Calculated properties

| Compound | Space group | Functional | Calculated energy band gap [eV] |
|---|---|---|---|
| orthorhombic NaSrInBr4 | Imma | HSE | 3.53 |